First-principles data

We ran PBEsol+D3(BJ) on Sr3AsBi (space group #221) and found that its compression modulus is 34 GPa. We ran PET-OMat-S+D3(BJ) (machine-learned potential) on InBAlN3 (space group #4) and found that its compression modulus is 215 GPa.